{"compound": "In4PAs3 (110) surface", "space_group": "#31", "system": "8.3 Å thick film", "method": "MS1", "E_vac − E_VBM [eV]": 4.95}
{"compound": "B-tantala (001) surface", "system": "10.7 Å thick film", "lab value": "bulk Ta2O5 (phase not stated): band gap 4.0 eV", "method": "HSE06", "theoretical bandgap energy [eV]": 4.00}
{"compound": "InAl2Sb3 (010) surface", "space_group": "#9", "system": "20.0 Å thick film", "method": "LDA", "electron affinity [eV]": 4.22}
{"compound": "Ni2CuIn2", "space_group": "#164", "system": "Mn on the Cu site (Mn_Cu), 1 of 6 replaced", "method": "HISS", "N(E) within ~0.4 eV of EF [states/eV per atom]": 0.325, "near-EF spin polarization [%]": -0.91, "M_tot per cell [Bohr magnetons]": 4.747, "maximum spin magnetic moment on a single atom [Bohr magnetons]": 4.324}
{"compound": "TiIr2In", "space_group": "#139", "system": "neutral In-on-Ti antisite defect (In_Ti), 32-site supercell, all Δμ = 0 relative to the elemental phases", "method": "PBEsol", "defect formation enthalpy ΔHf [eV]": 2.22}
{"compound": "CoPd6Zn", "space_group": "#123", "system": "neutral O interstitial defect (O_i), calculated in a cell of 32 atoms", "method": "PBEsol", "N(E) within ~0.4 eV of EF [states/eV per atom]": 1.100, "near-EF spin polarization [%]": -34.92, "maximum spin magnetic moment on a single atom [Bohr magnetons]": 2.082}
{"compound": "MnCo5 (101) surface", "space_group": "#123", "system": "4.7 Å thick film", "method": "PBEsol", "magnetic moment [Bohr magnetons per atom]": 2.04}
{"compound": "Mn3B2 (101) surface", "space_group": "#127", "system": "5.1 Å thick film", "method": "r2SCAN", "remark": "doubtful", "workfunction [eV]": 4.16}
{"compound": "Ba2SrSb2", "space_group": "#164", "system": "Sn on the Sb site (Sn_Sb), 1 of 12 replaced", "method": "BEEF-vdW", "theoretical largest gap near EF [eV]": 0.239, "theoretical highest occupied to lowest unoccupied eigenvalue gap [eV]": 0.000}
{"compound": "KLuW (KLuW2O8)", "space_group": "#15", "system": "neutral interstitial Lu (Lu_i), 48-site supercell, all Δμ = 0 relative to the elemental phases", "method": "r2SCAN+D3(BJ)-ATM", "remark": "doubtful: the cell isn't fully relaxed", "defect formation enthalpy ΔHf [eV]": 0.96}
{"compound": "Au2Cu (001) surface", "space_group": "#139", "system": "17.2 Å thick film", "method": "r2SCAN+rVV10", "workfunction [eV]": 5.00}
{"compound": "HfPd2Cu (100) surface", "space_group": "#59", "system": "9.1 Å thick film", "method": "PBEsol", "workfunction [eV]": 4.54}